Simulation summary

At the r2SCAN level, NbLaN2 [P4/nmm, tetragonal] shows an atomic volume of 16 Å^3/atom.
According to r2SCAN, ULi2O4 [Pnma, orthorhombic] has a B0 of 80 GPa.
According to r2SCAN, the (301) surface of NpPd8 [I4/mmm] has an adsorption energy E_ads of H at the r2SCAN level of -0.68 eV, an adsorption energy E_ads of O at the r2SCAN level of 0.02 eV and a r²SCAN adsorption energy difference ΔE_H* − ΔE_O* of -0.70 eV.
At the r2SCAN level, copper dissolved at low concentration in RhRu [P-3m1, trigonal] shows a dissolution energy of copper of 0.46 eV, a solution energy of Cu at the solubility limit of 0.46 eV, a lattice volume change per dissolved copper atom of -1.4 Å^3 and a heat of solution at saturation minus that from the element of 0.00 eV.
According to r2SCAN, Pt2Mg9Sr [I4_1/amd, tetragonal] has a density ρ of 4.41 g/cm^3, a decomposition energy (negative if stable) of 39 meV/atom, a cohesive energy (E_coh) of 2.78 eV atom⁻¹ and a Fermi-level density of states of 0.60 per eV per atom.
At the r2SCAN level, Pd6P [P2_1/c, monoclinic] shows a ΔEf of -0.3 eV atom⁻¹.
At the r2SCAN level, BiPr3O4Br4 [Pmm2, orthorhombic] shows an atomic volume of 22 Å^3/atom.
According to HSE06, HfIn2S3 [P2_1/m, monoclinic] has a calculated minimum direct energy gap of 0.69 eV and a calculated Eg^SOC of 0.11 eV.
At the HSE06 level, In2PbS4 [Pnma, orthorhombic] shows a calculated VBM–CBM gap of 2.2 eV.
At the HSE06 level, Sr5Ga6O14 [P21/c] shows a calculated VBM–CBM gap of 4.8 eV.
According to r2SCAN+rVV10, the (101) surface of ordered CuIn0.5Al0.5Se2 [I-4, tetragonal] has a specific surface energy of 0.6 J m-2.
At the r2SCAN level, ordered EuIn1.5Al0.5 [P3m1, trigonal] shows an atomic volume of 27 Å^3/atom.
At the r2SCAN level, InCdLi2 [F-43m, cubic] shows a ΔEf of -0.3 eV atom⁻¹.
According to r2SCAN, W2SmCsO8 [C2/c, monoclinic] has a ΔEf of -2.8 eV atom⁻¹.
At the the RPA on formation and cohesion (on r2SCAN's orbitals) level, TaHf2B6 [P6/mmm, hexagonal] shows a RPA-calculated E_form of -0.91 eV atom⁻¹ and a cohesive energy E_coh from ACFDT-RPA of 6.95 eV atom⁻¹.
At the r2SCAN level, Ta2Ca3O8 [I4_1/a, tetragonal] shows a r2SCAN-calculated ε_inf of 3.88.